Simulation summary

## SnGeSe₂ (space group P2₁/m), nanosheet, 1 layer
rev-vdW-DF2 results
E_vac − E_VBM: 5.0 eV

## In3P2Sb (space group Imm2), (010) surface, 19.3 Å film
r²SCAN results
E_vac − E_VBM: 4.8 eV

## LiInO2 (space group I41/amd), (110) surface, 9.2 Å film
HSE06@PBE results
E_vac − E_VBM: 6.6 eV

## InGa2Al2Sb5 (space group R3m), (11-20) surface, 8.8 Å film
GGA-PBEsol results
E_vac − E_VBM: 4.7 eV

## YIn₂N₃(010) (space group Immm), 7.2 Å film
GGA-PBEsol results
E_vac − E_VBM: 4.1 eV

## SnPtS4, sheet
GGA-PBEsol results
E_vac − E_VBM: 6.0 eV

## GaAlN₂, slab model of the (11-20) surface, about 8 Å thick, with Sc for the outermost Ga
GGA-PBEsol results
E_vac − E_VBM: 4.4 eV

## HfSnO₄(100) (space group P2₁/m), 11.3 Å film
HSE06@PBE results
E_vac − E_VBM: 8.2 eV

## CdHgSSe(11-20) (space group P3m1), 4.2 Å film
GGA-PBEsol results
E_vac − E_VBM: 5.8 eV

## Ge2SiN4 (space group P21/m), (010) surface, 6.1 Å film
HSE06@PBE results
E_vac − E_VBM: 7.0 eV

## InGaTe₂ (space group P6₃mc), nanosheet, 2 layers
PBE+D4 results
remark: doubtful
E_vac − E_VBM: 4.9 eV

## BiSb3Se2Te4 (space group Cm), sheet, 1 layer
PBE+D3(BJ) results
E_vac − E_VBM: 5.0 eV

## WSSe (space group P-3m1), nanosheet, 2 layers
HSE06@PBE results
E_vac − E_VBM: 4.7 eV

## MgCd₂Zn₂Te₅(010) (space group Imm2), 8.9 Å film
GGA-PBEsol results
E_vac − E_VBM: 5.3 eV

## GaAlNP(010) (space group Cm), 5.2 Å film
WC results
E_vac − E_VBM: 5.2 eV

## TiGe₂O₆(001) (space group C2), 5.9 Å film
MS2 results
E_vac − E_VBM: 8.0 eV

## Cu₂NI(100) (space group C2), 4.7 Å film
PBE+D4 results
E_vac − E_VBM: 5.5 eV

## SrCaSi(001) (space group Pnma), 13.5 Å film
GGA-PBE results
E_vac − E_VBM: 1.6 eV

## AuGaO₃(010) (space group Cc), 6.3 Å film
PBE+D3(BJ) results
E_vac − E_VBM: 6.6 eV

## Hf₂N₂ClBr (space group R3m), nanosheet, 3 layers
PBE+D3(BJ) results
remark: doubtful
E_vac − E_VBM: 5.7 eV

## InAlO₃(100) (space group C2/m), 18.9 Å film
GGA-PBE results
E_vac − E_VBM: 6.7 eV

## Pb₂SSe(11-20) (space group R-3m), 4.3 Å film
GGA-PBEsol results
E_vac − E_VBM: 4.8 eV

## ZnHgSeTe (space group R3m), (11-20) surface, 6.4 Å film
r²SCAN results
E_vac − E_VBM: 5.5 eV

## alpha-sodium metavanadate(001), 8.3 Å film
GGA-PBEsol results
E_vac − E_VBM: 7.0 eV